| crystal | symmetry | system | functional | surface energy [J/m2] |
|---|---|---|---|---|
| (110) N₄NbTiZr₂ surface | P4mm | 6.7 Å film | MACE-MPA-0 (machine-learned potential) | 1.26 |
| (001) AuO surface | C2/c | 7.7 Å film | PBEsol | 1.11 |